{"compound": "3R-niobium diselenide", "method": "vdW-DF-cx", "mass per unit volume [g/cm³]": 6.51, "energy above the lowest-energy combination of other phases [meV per atom]": 6, "DOS at EF [per eV per atom]": 0.93, "lab value": "NbSe2 (hexagonal, high-temperature form): density 6.46 g/cm³"}
{"compound": "Li4NiCo3O8", "space_group": "R-3m", "method": "r²SCAN", "mass per unit volume [g/cm³]": 5.06, "energy above the lowest-energy combination of other phases [meV per atom]": 5, "E_coh per atom [eV/atom]": 4.69, "DOS at EF [per eV per atom]": 0.22}
{"compound": "MnRhIr", "space_group": "I4mm", "method": "r²SCAN", "mass per unit volume [g/cm³]": 14.12, "E_coh per atom [eV/atom]": 5.54, "DOS at EF [per eV per atom]": 0.838}
{"compound": "LiFeP", "space_group": "P4/nmm", "method": "PBE", "mass per unit volume [g/cm³]": 3.90, "energy above the lowest-energy combination of other phases [meV per atom]": -46, "E_coh per atom [eV/atom]": 4.01, "DOS at EF [per eV per atom]": 0.41}